NH* → H* + N* on NH-precovered Ru(0001) (5.9 NH/nm²), 1.02 nm² cell / harmonic transition-state theory on r²SCAN+rVV10//rev-vdW-DF2 (remark: the same calculation in rev-vdW-DF2 missed its lab check on clean surfaces' barriers) / log10 of the forward rate constant in s⁻¹ at 200 °C 1.9 / log10 of the forward rate constant in s⁻¹ at 300 °C 3.9 / log10 of the forward rate constant in s⁻¹ at 400 °C 5.3 / lg(k_rev/s⁻¹) at 300 °C, site-normalised, unit coverages 1.9
the reaction O2* → 2 O* on Rh(111) precovered with 9.9 O per nm², 1.01 nm² cell / harmonic transition-state theory on rev-vdW-DF2 (remark: this method missed its lab check on clean surfaces' barriers; the layer rearranges into a higher form than its reference, and a lower one may exist; the search may have missed a lower arrangement of the layer) / log10 of the forward rate constant in s⁻¹ at 200 °C 6.8 / log10 of the forward rate constant in s⁻¹ at 300 °C 7.9 / log10 of the forward rate constant in s⁻¹ at 400 °C 8.6 / lg(k_rev/s⁻¹) at 300 °C, site-normalised, unit coverages -1.8
the reaction cyclo[CH(O)CHCH2CHCHCH]* → cyclo[CCH(O)CHCH2CHCH]* + H* on Ir(211) / harmonic transition-state theory on RPBE//rev-vdW-DF2 / log10 of the forward rate constant in s⁻¹ at 200 °C -1.4 / log10 of the forward rate constant in s⁻¹ at 300 °C 1.1 / log10 of the forward rate constant in s⁻¹ at 400 °C 2.9 / lg(k_rev/s⁻¹) at 300 °C, site-normalised, unit coverages 5.1
dissociation of adsorbed CH3CCHCCH into adsorbed CH2CCHCCH and H on the Al/Co-terminated CoAl(110) surface / harmonic transition-state theory on RPBE//rev-vdW-DF2 / log10 of the forward rate constant in s⁻¹ at 200 °C 3.7 / log10 of the forward rate constant in s⁻¹ at 300 °C 5.2 / log10 of the forward rate constant in s⁻¹ at 400 °C 6.3 / lg(k_rev/s⁻¹) at 300 °C, site-normalised, unit coverages 3.1
surface dissociation step B2(ad) → 2 B(ad) on molybdenum(110) / harmonic transition-state theory on r²SCAN+rVV10//rev-vdW-DF2 (remark: the same calculation in rev-vdW-DF2 missed its lab check on barriers; the saddle has no imaginary mode on a rigid slab) / log10 of the forward rate constant in s⁻¹ at 200 °C 8.5 / log10 of the forward rate constant in s⁻¹ at 300 °C 9.4 / log10 of the forward rate constant in s⁻¹ at 400 °C 10.0 / lg(k_rev/s⁻¹) at 300 °C, site-normalised, unit coverages 10.7
reaction COH* → OH* + C* on Mo/Si-terminated tetragonal MoSi2(110) / harmonic transition-state theory on r²SCAN+rVV10//rev-vdW-DF2 (remark: the same calculation in rev-vdW-DF2 missed its lab check on barriers) / log10 of the forward rate constant in s⁻¹ at 200 °C 3.7 / log10 of the forward rate constant in s⁻¹ at 300 °C 5.2 / log10 of the forward rate constant in s⁻¹ at 400 °C 6.3 / lg(k_rev/s⁻¹) at 300 °C, site-normalised, unit coverages -2.3
Si2Cl6(ads) → SiCl2SiCl3(ads) + Cl(ads) on Ni-terminated δ-Ni2Si(100) (axes b < a < c) / harmonic transition-state theory on r²SCAN+rVV10//rev-vdW-DF2 (remark: the same calculation in rev-vdW-DF2 missed its lab check on barriers; the saddle is mainly another motion than the bond's breaking) / log10 of the forward rate constant in s⁻¹ at 200 °C 8.9 / log10 of the forward rate constant in s⁻¹ at 300 °C 9.5 / log10 of the forward rate constant in s⁻¹ at 400 °C 9.9 / log₁₀ of the surface reaction probability per collision from the gas phase at 300 °C 0.0
surface reaction between AlH3Cl* and WCl4* giving WHCl4* and AlH2Cl* on tungsten (110) / harmonic transition-state theory on rev-vdW-DF2 (remark: this method missed its lab check on barriers; only an estimate, as no saddle converged) / log10 of the forward rate coefficient in s⁻¹ per surface site at 200 °C, for unit coverages of the reactants 5.0 / log10 of the forward rate coefficient in s⁻¹ per surface site at 300 °C, for unit coverages of the reactants 6.4 / log10 of the forward rate coefficient in s⁻¹ per surface site at 400 °C, for unit coverages of the reactants 7.4 / lg(k_rev/s⁻¹) at 300 °C, site-normalised, unit coverages 6.9